DFT results

1. rutile-type SiO2: GGA-PBEsol energy per atom referenced to the Ama2 structure 61.96 meV atom⁻¹
2. WMo [#65]: SevenNet-l3i5 (machine-learned potential) energy per atom referenced to the Ama2 structure 2.62 meV atom⁻¹